| Crystal | Space group | System | Theory | Near-Fermi-level density of states (DOS, window half-width ≈ 0.2 eV) [states/eV per atom] |
|---|---|---|---|---|
| SrGa2Al | Pnma | (001) surface, 17.2 Å film | r²SCAN+SOC | 0.278 |
| Co3Ga2Al (110) | P4/mmm | 8.0 Å slab | DFT (r2SCAN) | 0.643 |
| SrIrSi (001) | P213 | 9.7 Å slab | DFT (LDA) | 0.418 |
| La3RhPt2Sn3 | P-62m | (10-10) surface, 19.7 Å film | DFT (r2SCAN) | 0.383 |
| Zr2AgIn (110) | P4/mmm | 6.6 Å slab | HLE17 | 0.944 |
| monoclinic tungsten diphosphide (100) | - | 11.1 Å slab | SCAN+rVV10 | 0.396 |
| Pd3Ni | - | (0001)-oriented slab, ca. 9 Å thick, outermost palladium exchanged for zinc | SOGGA | 0.719 |
| NbNi2Te2Se | P21/m | sheet, 2 layers | DFT (LDA) | 0.514 |